Simulation summary

HISS gives LuO3Y(0001) surface (R-3) (5.0 Å film) a VBM depth below vacuum of 4.53 eV.

r²SCAN predicts that CdGaSbSe(11-20) surface (R3m) (6.5 Å film) has a VBM depth below vacuum of 5.35 eV.

HSE gives the (010) surface of CuGa2AsSe2 (Cmc21) (6.8 Å film) a VBM depth below vacuum of 5.63 eV.

HSE12 gives CaLiSb(001) surface (Pnma) (4.1 Å film) a VBM depth below vacuum of 3.71 eV.

r2SCAN+D3(BJ) gives a 2D slab of S7Se3W5 (Cm) (2 layers) (remark: doubtful) a VBM depth below vacuum of 5.21 eV.

r²SCAN gives LiLuS2(101) surface (I4_1/amd) (9.5 Å film) a VBM depth below vacuum of 6.08 eV.

GGA-PBEsol gives AlGa2InO6(11-20) surface (R-3) (10.3 Å film) a VBM depth below vacuum of 7.37 eV.

GGA-PBEsol gives CdMgSSe(100) surface (Pmn2_1) (10.4 Å film) a VBM depth below vacuum of 6.07 eV.

r²SCAN predicts that BeNaP(11-20) surface (P-6m2) (14.6 Å film) has a VBM depth below vacuum of 4.10 eV.

Measurements on HgSe (F-43m) find an ionisation energy of 5.8 eV (photoelectric threshold). LDA gives the (100) facet of HgSe (mercury(II) selenide) (Pmmn) (6.5 Å film) a VBM depth below vacuum of 5.69 eV.

LDA predicts that BeTe3Zn2(100) surface (Imm2) (10.4 Å film) has a VBM depth below vacuum of 5.43 eV.

TM gives a 2D slab of Hf2S10SnZr2 (C2/m) (1 layer) a VBM depth below vacuum of 6.58 eV.

HSE predicts that Al4GaN5(110) surface (I4/m) (4.6 Å film) has a VBM depth below vacuum of 5.79 eV.

GGA-PBEsol gives the (100) surface of Ag2ClBr (Fmm2) (16.8 Å film) a VBM depth below vacuum of 6.11 eV.

PBEsol+D3(BJ) predicts that antifluorite magnesium methanide(110) surface (7.7 Å film) has a VBM depth below vacuum of 3.95 eV.

r2SCAN+D3(BJ) gives a 2D slab of Hf2S4Se2Sn (Cm) (1 layer) (remark: doubtful) a VBM depth below vacuum of 6.44 eV.